At the LDA (VWN) level, the (100) surface of Hg2In [I4/mmm] (7.3 Å film) shows a computed energy band gap of 0.0 eV.